Calculated properties

Calculations on CuZn6AlSe8 (F-43m) with r²SCAN+rVV10 yield a weighted surface energy of the Wulff shape of 0.51 J/m², a percentage of total facet area from the dominant form in the equilibrium morphology of 99 %, a degree of flatness of the equilibrium particle shape of 1, a Wulff shape elongation of 1, a Wulff shape sphericity Ψ of 0.91 and an E_f of a 5 nm nanoparticle of -0.689 eV per atom.